Simulation summary

BEEF-vdW run on Nb6Al7 [R-3m] finished: DOS near E_F (about ±0.4 eV) = 0.608 states/eV per atom
r2SCAN run on VGa2Al8 [P-1], Zn_Ga, site fraction 1/6 finished: DOS near E_F (about ±0.4 eV) = 0.396 states/eV per atom
HSEsol run on Hf2NiSi2 [C2/m] (remark: doubtful: the average over energy may be far from the value at the Fermi level itself, and can even change the other way) finished: DOS near E_F (about ±0.4 eV) = 0.366 states/eV per atom
PBEsol run on Nb4AuZnC2 [P-6m2], neutral C_i, 32 atoms per supercell finished: DOS near E_F (about ±0.4 eV) = 0.428 states/eV per atom
BLYP run on CaRuFeSi2 [I-4m2], Ni substituting for Fe, 1 in 5 finished: DOS near E_F (about ±0.4 eV) = 0.658 states/eV per atom, spin polarization around the Fermi energy = -31.31 %, total magnetic moment per cell = 5.907 Bohr magnetons, maximum site-projected spin moment = 1.529 Bohr magnetons
BEEF-vdW run on YCo3Cu2 [P6/mmm] finished: DOS near E_F (about ±0.4 eV) = 0.853 states/eV per atom, spin polarization around the Fermi energy = -51.60 %, maximum site-projected spin moment = 1.415 Bohr magnetons
rVV10 run on Ti2Sn3Se10 [P-1], Bi_Se (site 2 of 5), site fraction 1/20 finished: DOS near E_F (about ±0.4 eV) = 0.300 states/eV per atom
vdW-DF3-opt2 run on PtBi2Se [R-3m], Te_Se, site fraction 1/7 finished: DOS near E_F (about ±0.4 eV) = 0.486 states/eV per atom
PBEsol run on V2CrMn [P4/mmm] finished: DOS near E_F (about ±0.4 eV) = 0.637 states/eV per atom
r2SCAN+D3(BJ)-ATM+SOC run on Ba2IrAgN [P4/mmm] finished: DOS near E_F (about ±0.4 eV) = 0.374 states/eV per atom
r2SCAN run on BaAuGe [P63/mmc], Rb_Ba, 12.5% Rb substitution finished: DOS near E_F (about ±0.4 eV) = 0.656 states/eV per atom
PBEsol run on Fe5Co2Pd2Ni [P4/mmm], Mn_Fe (next to 4 Co, 4 Fe and 4 Pd), 10% Mn substitution finished: DOS near E_F (about ±0.4 eV) = 0.879 states/eV per atom, spin polarization around the Fermi energy = -48.10 %, total magnetic moment per cell = 37.69 Bohr magnetons, maximum site-projected spin moment = 3.268 Bohr magnetons